First-principles data

## CaSiSeO6 (P312, No. 149), using the CaGeSeO6 cell parameters
GW (G0W0 from PBE) results
calculated minimum direct band gap: 5.350 eV